First-principles data

hcp Al | GGA-PBEsol | ρ_0λ within the basal plane: 4.941 10⁻¹⁶ Ω m² | ρλ along the c-axis: 4.437 10⁻¹⁶ Ω m² | energy relative to fcc: 36.05 meV atom⁻¹
Rb2SeCl4IBr (space group I4mm), +1.2% biaxial strain in the (110) plane | GGA-PBEsol (remark: without LO-TO splitting) | maximum zone-center phonon frequency (no LO-TO splitting): 264 cm^-1
Pt6SiGe3 (space group #12) | GGA-PBEsol | electronic density of states near the Fermi level (within about 0.2 eV): 0.376 states/eV per atom
IrAg3 (space group Cmmm) | DFT-LDA | electronic density of states near the Fermi level (within about 0.2 eV): 0.677 states/eV per atom | average band velocity magnitude at E_F: 4.174 10⁵ m/s
Y2ZrAs3 (space group I4/mmm) | MACE-MPA-0 (machine-learned potential) (remark: without LO-TO splitting) | maximum zone-center phonon frequency (no LO-TO splitting): 209 cm^-1
Si2CGe (space group #31) | r²SCAN | a: 3.363 Å | b-axis length: 6.284 Å | c-axis lattice parameter: 5.621 Å | ρ_calc: 3.937 g/cm3 | mean nearest-neighbour distance: 2.028 Å | min. Si–1NN distance: 1.915 Å
gold arsenide (AuAs) (space group #129), with the lattice vectors of InAs | MS-PBEl | electronic density of states near the Fermi level (within about 0.2 eV): 0.786 states/eV per atom | average band velocity magnitude at E_F: 4.695 10⁵ m/s
chalcopyrite SnZnN2, pressurized to 2.5 GPa | r2SCAN+D3(BJ)-ATM | calculated min. direct gap: 0.460 eV